First-principles data

- α-cristobalite SiO2(101) slab bearing 4.9 single silanols (≡Si-OH) per square nanometer of surface, band of the Hf-N stretch of N bonded to two C and Hf (mixed with the rock of CH3 bonded to N; symmetric N-C stretch of CH3 bonded to N; one mode per cell) at the reacting site after the step O-Hf(C5H5)(NMe2)2* → O-HfH(C5H5)(NMe2)* + MeN=CH2 (earlier: HfCp(NMe2)3 binds at O-H and loses NMe2 as HNMe2), cell area 1.6 nm²: r²SCAN+rVV10 (remark: such values missed their lab check in r2SCAN+rVV10; the product may have lower forms) harmonic vibrational wavenumber ν̃ 541 cm^-1, harmonic frequency of the deuterated isotopologue (D replacing H) 480 cm^-1